| formula | symmetry | system | measured | method | remark | result |
|---|---|---|---|---|---|---|
| ilmenite-type ZnGeO3 | R-3 | - | - | AM05 | - | calculated maximum bandgap in the neighbourhood of the Fermi energy 2.423 eV; calculated energy gap between occupied and unoccupied states 2.423 eV |
| ScInO3(0001) surface | R-3 | 4.8 Å film | - | LDA | - | valence band maximum below the vacuum level 5.70 eV |
| TaNbC2 | P-6m2 | Cl substituting for C (next to 3 Nb and 2 Ta), 1 in 16 | - | LDA | doubtful | energy of substitution 2.53 eV |
| GeO | P4/nmm | neutral vacant O site, 32-atom cell, Ge-rich | - | rev-vdW-DF2 | doubtful: the cell's symmetry or starting geometry may have kept it from a lower structure | formation energy E_f 1.72 eV |
| Rb2KTaO8 | I-42m | - | - | PBEsol | - | ΔHf -1.51 eV/atom |
| MgZnF4 | Cmmm | (100) surface, 10.1 Å film | - | PBE | - | mean NN distance 1.998 Å; film thickness t from the outermost nuclear positions 9.233 Å; smallest interatomic separation 1.921 Å |
| Ge3Sb2Se6 | R3m | - | - | rVV10 | - | lattice constant a 4.031 Å; unit-cell parameter c 61.96 Å |
| Pd2Cd3HgAl2 | Pm | - | - | MACE-MPA-0 (machine-learned potential) | - | volume 19.5 Å^3/atom |
| Si3N4 | - | (0001)-oriented slab, about 7 Å thick, with P for the outermost N | - | PBE | - | E_vac − E_CBM 4.32 eV |
| Na3Cl2I | P-3m1 | (11-20) surface, 8.5 Å film | - | PBEsol | - | E_vac − E_CBM 2.30 eV |
| hexagonal La2O3(0001) surface | - | 6.2 Å film | La2O3 (P-3m1): electron affinity = 1.9 eV | vdW-DF2 | - | E_vac − E_CBM 2.15 eV |
| Cu2WP2Cl2 | - | nanosheet | - | r2SCAN | doubtful | valence band maximum below the vacuum level 4.63 eV |
| Na6ZnSn2(010) surface | C2/m | 10.9 Å film | - | LDA | doubtful: it includes the strain energy of another functional's geometry | γ_surf 0.43 J/m^2 |
| PrTiO3 | R-3c | - | - | MACE-MPA-0 (machine-learned potential) | - | volume 12.4 Å^3/atom |
| Ti2Sn2S5Te3 | Pm | substitutional Cl impurity at the S site (site 4 of 5), 20% Cl | - | LDA | - | DOS near EF (about ±0.4 eV) 0.353 states/eV per atom |
| Na2MgSn(10-10) surface | P63/mmc | 4.3 Å film | - | PBEsol | - | mean NN distance 2.854 Å; film thickness t from the outermost nuclear positions 3.030 Å; smallest interatomic separation 2.651 Å |
| GaAlNP(11-20) surface | R3m | 3.5 Å film | - | PBE | - | γ_surf 0.38 J/m^2 |
| TiSiO4 | F-43m | neutral vacant Si site, 24-atom cell | - | PBEsol | - | total spin magnetic moment of the cell 4 μB; largest local magnetic moment (spin contribution) 0.703 μB |
| VTaC2(110) surface | P4/mmm | 10.9 Å film | - | r2SCAN | - | calculated energy gap 0.00 eV |
| YIn2N3 | Immm | - | - | PET-OMAD-S+D3(BJ) (machine-learned potential) | - | volume 12.8 Å^3/atom |
| FeCoNi(100) surface | I4mm | 6.1 Å film | - | PBEsol | - | work function Φ 4.48 eV |
| IrO2 | P42/mnm | neutral vacant Ir site, 24-atom cell, Ir-rich | - | PET-OMat-S (machine-learned potential) | - | formation energy E_f 2.63 eV |
| BaCuP | P63/mmc | - | - | r2SCAN | - | DOS near EF (about ±0.4 eV) 0.144 states/eV per atom |
| Ca2AsBr | P3m1 | - | - | MS2 | doubtful | harmonic mean of the directional hole effective masses 1.042 m_0 |
| NbWS2Te2 | P3m1 | - | - | revPBE | doubtful | DOS near EF (about ±0.4 eV) 0.450 states/eV per atom |
| Al2O3 | - | (100) film, about 12 Å thick | - | PBEsol | - | calculated direct band gap 4.482 eV |
| Na4Br3F | Pm-3m | - | - | vdW-DF-cx | - | B0 23 GPa |
| In2GaAsSb2(010) surface | Imm2 | 13.5 Å film | - | HSE06 | - | valence band maximum below the vacuum level 4.84 eV |
| In3Ga2Al3N8 | Cm | - | - | vdW-DF | - | volume 13.4 Å^3/atom |
| AgCuAl2(110) surface | P4mm | 4.0 Å film | - | r2SCAN | - | DOS near EF (about ±0.2 eV) 0.328 states/eV per atom |
| LaYNb2O8 | C2 | neutral vacant Nb site (site 2 of 2), 24-atom cell | - | PBEsol | - | total spin magnetic moment of the cell 4.999 μB; largest local magnetic moment (spin contribution) 0.857 μB |
| Al3NAs2 | I-4m2 | substitutional Si impurity at the As site, 1 in 10 | - | PBE | doubtful | total spin magnetic moment of the cell 0.407 μB; largest local magnetic moment (spin contribution) 0.054 μB |